Simulation summary

Compound; Symmetry; System; Theory; Remark; Result
Ag2Cl4Zn; I-4, no. 82; -; PET-OMat-S (machine-learned potential); -; enthalpy of formation -0.9 eV per atom
SrBe2PAs; I4mm; (100) surface, 3.7 Å film; DFT (r2SCAN); doubtful: the cells may differ in a second way, such as a distortion that only some of them made, so their differences needn't come from the stated change; E_vac − E_VBM 4.6 eV
V2PtSi2; P4/mbm; Cr substituting for V, 1 in 12; DFT (PBEsol); -; substitution energy E_sub 0.9 eV
Hf3PtSe8; C2/m, no. 12; two-dimensional crystal, 2L; HISS; -; calculated Eg (direct) 1.498 eV
NbO4Ru; I41md, no. 109; (110) surface plane, t_film = 4.8 Å; SevenNet-l3i5 (machine-learned potential); -; surface formation energy 1.0 J/m²
CdCsLiO2; P-1, no. 2; (010) surface plane, t_film = 22.5 Å; DFT (PBEsol); -; surface formation energy 0.5 J/m²
Ga2Al2NP3; Cm; (010) surface, 9.1 Å film; hybrid DFT (HSE06); -; "mean nearest-neighbour distance 2.108 Å; slab thickness between the outermost nuclei 8.084 Å; shortest interatomic distance d_min 1.799 Å"
TaSiC2; Cm; -; HSEsol; -; calculated band gap 0.0 eV
hexagonal Sb2Te; -; As substitutional on Sb (site 1 of 3), substituted fraction x = 1/24; r²SCAN+D3(BJ); -; substitution energy E_sub 0.1 eV
Hf3Pd5; P4/mmm, no. 123; (110) surface plane, t_film = 9.6 Å; mBEEF; doubtful: it includes the strain energy of another functional's geometry; surface formation energy 1.5 J/m²
Pd2Ti; I4/mmm, no. 139; Sb substitutional on Pd, substituted fraction x = 1/18; vdW-DF; doubtful: it includes the strain energy of another functional's geometry; substitution energy E_sub 0.4 eV
Ra2Sn; Fm-3m; (110) surface, 9.0 Å film; SCAN+rVV10; -; vacuum work function 2.7 eV
RhPtCu4; P4/mmm; (110) surface, 7.7 Å film; DFT (r2SCAN); -; near-Fermi-level density of states (DOS, window half-width ≈ 0.2 eV) 0.877 states/eV per atom
GeZr2; I4/mmm, no. 139; (100) surface plane, t_film = 5.8 Å; DFT (PBEsol); -; vacuum work function 3.6 eV
Al2FeMn; Fm-3m, no. 225; -; DFT (PBEsol); -; wavenumber of the lowest-lying optical phonon at the Brillouin zone centre (negative if imaginary) 212.4 1/cm
GeS3Sc6Se2; C2/m, no. 12; neutral Sc self-interstitial, 36 atoms per supercell; DFT (r2SCAN); -; max. displacement of host atoms 1.385 Å
ordered Hf0.5Zr1.5N; Amm2, no. 38; -; HSE03; -; near-Fermi-level density of states (DOS, window half-width ≈ 0.4 eV) 0.380 states/eV per atom
Pt2Si2Zr; P4/nmm, no. 129; (100) surface plane, t_film = 3.9 Å; hybrid DFT (HSE06); -; calculated band gap 0.0 eV
La4O4Sb3; C2, no. 5; neutral missing La atom (site 3 of 3), relative to the pure elements, supercell of 33 atoms; MS-PBEl; doubtful: it includes the strain energy of another functional's geometry; formation enthalpy 6.1 eV
Mg7ReC12; Cm; far pair; r²SCAN+D3(BJ); doubtful: the moment doesn't fit the electron count, so bands are partly filled on this k-mesh; "cell spin magnetic moment 1.333 μB; largest single-site spin moment (m_max) 0.427 μB"
Cu8Pt3; C2/m, no. 12; neutral C interstitial, 33 atoms per supercell; DFT (r2SCAN); -; max. displacement of host atoms 0.135 Å
CdSn3Te4; P4/mmm, no. 123; -; DFT (r2SCAN); -; enthalpy of formation -0.3 eV per atom
SrPtZn; P-6m2; (11-20) surface, 6.5 Å film; hybrid DFT (HSE06); -; near-Fermi-level density of states (DOS, window half-width ≈ 0.2 eV) 0.330 states/eV per atom
InGa7P2As6; Cmm2; Ge substituting for As (site 3 of 3), 1 in 12; DFT (PBEsol); -; "calculated widest gap in the density of states around EF 0.395 eV; calculated energy of the lowest unoccupied state relative to the highest occupied state 0.000 eV"
CoNi2Te2; Ibam, no. 72; (010) surface plane, t_film = 10.4 Å; r²SCAN+rVV10; -; surface formation energy 0.6 J/m²
Mo2Ta5; -; (0001)-cut slab, approx. thickness: 13 Å, orientation: {111} (parent cubic basis); DFT-LDA; -; calculated band gap 0.0 eV
ordered Ta0.5Nb0.5C; I41/amd, no. 141; (001) surface plane, t_film = 4.4 Å; DFT (PBEsol); -; surface formation energy 1.9 J/m²
ordered BaAgAs0.5Sb0.5; P-6m2, no. 187; (11-20) surface plane, t_film = 4.7 Å; DFT (r2SCAN); -; E_vac − E_VBM 3.6 eV
CGe11; C2, no. 5; neutral Ge self-interstitial, 24-atom simulation cell, Ge-rich chemical potentials; hybrid DFT (HSE06); doubtful: it includes the strain energy of another functional's geometry; formation enthalpy 1.8 eV
O6TaTiV; P42nm, no. 102; neutral Ti on the vanadium site, 36 atoms per supercell; hybrid DFT (HSE06); doubtful: the run may have ended in a false, metastable or unconverged electronic or spin state; "calculated widest gap in the density of states around EF 1.546 eV; calculated energy of the lowest unoccupied state relative to the highest occupied state 0.000 eV; largest single-site spin moment (m_max) 1.838 μB"
A15 Mo3Sn; Pm-3n, no. 223; Be substitutional on Sn, substituted fraction x = 1/8; DFT (r2SCAN); -; "lattice parameter a 5.063 Å; average nearest-neighbor distance at the 12-coordinate dopant site 2.727 Å; volume change per atom -1.792 %"
MgHgZn2Te4; P3m1; -; PET-OMat-S+D3(BJ) (machine-learned potential); -; B0 42 GPa